Q: What does r2SCAN give for the (010) surface of monoclinic AlBP$_{2}$ (Cm) (6.6 Å thick)?
A: The electron affinity χ is 4.33 eV.